DFT results

marcasite-type RuAs2 [Pnnm], at 8 GPa
functional: MACE-MPA-0 (machine-learned potential)
remark: without LO-TO splitting
highest zone-center phonon frequency: 288 cm⁻¹